DFT results

NbAlSr2O6 (Fm-3m), uniaxial strain ε = +1.2% along [111] by PET-OMAD-S (machine-learned potential) -> energy relative to the unstrained cell 1.428 meV/atom, uniaxial stress, positive in tension 3.233 GPa
Mg2Y3Sn (P-3m1), +2.4% biaxial strain in the (0001) plane, other dimensions held by SevenNet-0 (machine-learned potential) -> energy relative to the unstrained cell 9.980 meV/atom, mean in-plane stress, positive in tension 2.324 GPa